r²SCAN run on O5P2 (Fdd2) finished: vibrational free energy (298 K) = 85 meV/atom
r²SCAN run on Ag2BaO4Ti (I222) finished: vibrational free energy (298 K) = -2 meV/atom
r²SCAN run on Al2MnS2Se2 (C2) finished: vibrational free energy (298 K) = -2 meV/atom